Calculations on a (110) slab of carbon (C) (space group Fd-3m) (18.9 Å thick hydrogen-passivated film) with HSE06@PBE yield a calculated smallest direct gap of 2.678 eV. Measurements on bulk C (diamond, Fd-3m) find a smallest direct gap of 7.4 eV (298 K).